Calculated properties

| Crystal | Symmetry | Method | Result |
|---|---|---|---|
| ZnMnO$_{3}$ | Pnma | r2SCAN+U | electron m* (∥ b) 0.58 m0; m$_{e}$* along c 1.2 m0; electron effective mass along [100] 1.9 m0 |
| SrB2Cl8 | C2/c | r2SCAN+rVV10 | m$_{e}$* along c 1.9 m0; effective mass of electrons normal to the (100) plane 3.8 m0; electron m* (∥ b) 4.5 m0 |
| LiBiPt$_{2}$O$_{4}$ | P4/nmm | r²SCAN | ab-plane effective electron mass 0.35 m0; m$_{e}$* along c 0.43 m0 |
| Sr2YNbO6 | P21/c | r²SCAN | electron m* (∥ b) 0.92 m0; electron effective mass along [100] 1.1 m0; out-of-plane (⊥ ab) electron effective mass m* 1.2 m0 |
| BeAlH$_{5}$ | C2/c | r²SCAN | electron effective mass along an axis tilted 9 degrees from [10$\bar{1}$] 0.36 m0; electron m* (∥ b) 0.42 m0; electron effective mass along an axis tilted 7 degrees from [101] 1.5 m0 |
| Ta2OCl8 | C2/m | r2SCAN+rVV10 | electron effective mass along an axis tilted 10 degrees from [101] 1.7 m0; electron effective mass along an axis tilted 5 degrees from [10$\bar{1}$] 12 m0; electron m* (∥ b) 22 m0 |
| AgNpCl$_{6}$ | R$\bar{3}$ | r2SCAN+rVV10 | ab-plane effective electron mass 4.9 m0; m$_{e}$* along c 9.2 m0 |
| BaW(PO$_{4}$)$_{2}$ | C2/m | r2SCAN+U | electron effective mass along [100] 6.6 m0; electron m* (∥ b) 16 m0 |
| CeSc$_{2}$Br$_{6}$ | C2/m | r2SCAN+rVV10 | electron m* (∥ b) 0.75 m0; electron effective mass along an axis tilted 12 degrees from [101] 5.1 m0; electron effective mass along an axis tilted 2 degrees from [10$\bar{1}$] 10 m0 |
| MgNiTiO(PO$_{4}$)$_{2}$ | Pnma | r2SCAN+U | electron m* (∥ b) 5.2 m0 |
| TlNpBr$_{4}$ | C2/c | r2SCAN+rVV10 | electron m* (∥ b) 11 m0 |
| C$_{26}$H$_{42}$N$_{4}$ | P$\bar{1}$ | r2SCAN+rVV10 | electron effective mass m$_{e}$* at 9° from a 4.2 m0; electron effective mass m$_{e}$* (4° off the b-axis) 8.0 m0 |
| Na2CaMnCl6 | R3 | r2SCAN+U+rVV10 | ab-plane effective electron mass 19 m0; m$_{e}$* along c 18 m0 |
| URb2I4Cl2 | No. 12 | r2SCAN+U | electron effective mass along [100] 9.2 m0; electron m* (∥ b) 19 m0 |
| Rb3Ag(PO4)2 | P-1 | r²SCAN | electron effective mass m$_{e}$* at 11° from a 7.0 m0; conduction-band effective mass at 18° from the normal to the (001) plane 16 m0 |
| (C6H8N2)(C6I2F4) | P-1 | r2SCAN+rVV10 | electron effective mass m$_{e}$* (11° off the b-axis) 2.5 m0; CB effective mass m$_{e}$* at 15° from the a* direction 3.5 m0 |